First-principles data

Compound	Case	Method	Remark	Passivation reaction energy (negative if exothermic) exchanging atoms with grey As and Ge (Fermi level at mid-gap of Ge) [eV]
As in the Ge dangling-bond site backed by two Ge and one O, near the interface between GeO$_2$ and Ge(001)	0.8 Å into the Ge from interface 1	r²SCAN	one site in one model; not checked against measurements	-0.34